Q: What does DFT-PBEsol give for AcLaS2Se2Tl2 (P2/m, monoclinic) (remark: doubtful)?
A: The conduction-band effective mass is 1.13 m_e.

Q: What does PET-OMat-S (machine-learned potential) give for NaRbSe (P4/nmm, tetragonal)?
A: The atomic volume is 32 A^3/atom.

Q: What does DFT-PBEsol give for Mg2SiGeAs4 (I-4) (remark: doubtful)?
A: The direction-averaged optical dielectric constant is 11.20 and the isotropically averaged refractive index n(λ → ∞) is 3.346.

Task: estimate the DFT-PBEsol result for AlBeInSe3Te (P1, triclinic) (under an applied pressure of 3 GPa).
Answer: static εr 11

Task: estimate the DFT (r2SCAN) result for B2Ga2Al3P7 (R3m).
Answer: lowest zone-center optical phonon frequency (negative if imaginary) 54.89 1/cm

Task: estimate the MACE-MPA-0 (machine-learned potential) result for Cu2HfSe5Sr2 (C2/m, monoclinic).
Answer: atomic volume 24 A^3/atom

Task: estimate the DFT-PBEsol result for CN3Nb2W2 (Pm, monoclinic).
Answer: formation energy from the elements -0.8 eV/atom

Task: estimate the DFT (r2SCAN) result for Nb4W (I4/m, tetragonal).
Answer: electronic density of states near the Fermi level (within about 0.2 eV) 1.121 states/eV per atom

Task: estimate the hybrid DFT (HSE06) result for InS2Ta (P-6m2, hexagonal) (+2.4% axial strain in the [0001] direction).
Answer: atomic volume 21 A^3/atom

Q: What does GLLB-SC give for defect chalcopyrite CdIn2Te4 (under an applied pressure of 3 GPa)?
A: The calculated VBM–CBM gap is 1.6 eV.
Measurements on CdIn2Te4 (I-4) at ambient pressure find a band gap of 1.15 eV (293 K, indirect, unpolarized, optical absorption).

Q: What does DFT-PBEsol give for AgCaIn2 (R3m, rhombohedral)?
A: The orientationally averaged ρλ figure of merit is 15.28 10⁻¹⁶ Ω m², the ρλ figure of merit for basal-plane transport is 14.52 10⁻¹⁶ Ω m², the ρλ along the c-axis is 17.05 10⁻¹⁶ Ω m², the Poisson's ratio (Voigt–Reuss–Hill average) is 0.313, the isotropic aggregate VP is 3.400 km/s and the isotropic aggregate VS is 1.773 km/s.

Q: What does DFT-PBEsol give for In3AlP3Sb (R3m) (remark: without LO-TO splitting)?
A: The ω_max(Γ) is 374 1/cm.